Simulation summary

r2SCAN ΔSCF on r2SCAN+rVV10 geometries predicts that a surface In atom (bonded to 5 O, and to Cl of the adsorbate; 0.9 Å below the adsorbate-free surface's top heavy atom; one of 2 alike) beside reacted TiCl4 (split into Cl3Ti (on In and O) and Cl (on In)) on adsorbate-free In2O3(111) in the bixbyite structure (surface concentration Γ = 0.56 nm⁻²) (remark: its lab check passed, but had no case like this; other products may be lower) has a core-level In 3d5/2 binding-energy shift (relative to the substrate's own line) of 0.32 eV, an initial-state part of the In 3d5/2 shift (relative to the substrate's own line) of 0.24 eV and a final-state (screening) part of the In 3d5/2 shift (relative to the substrate's own line) of 0.08 eV.